Computed values

unimolecular rate theory on PBE0-D3(BJ) run on gaseous Al(CH3)Cl2, 10 Pa in 100 Pa of N2 (remark: the same calculation in ωB97M-V missed its lab check on main-group rates) finished: log10 of the upper-bound overall first-order rate of one-step unimolecular decomposition in s⁻¹ at 100 °C = -29.5